r2SCAN meta-GGA run on Co₁₀Ni₅Pt (space group Immm, No. 71) finished: density = 10.16 g/cm³, mean distance to the nearest neighbour = 2.445 Å, lattice constant a = 7.001 Å, lattice constant b = 7.029 Å, lattice constant c = 7.163 Å, mean distance from Pt to its 12 nearest neighbours = 2.541 Å
HSE06 hybrid DFT run on Cd2Hg2ZnSe5 (space group Cm) finished: density = 6.454 g/cm³, mean distance to the nearest neighbour = 2.589 Å, lattice constant a = 14.22 Å, lattice constant b = 4.284 Å, lattice constant c = 10.52 Å, β of the conventional cell = 119.3 °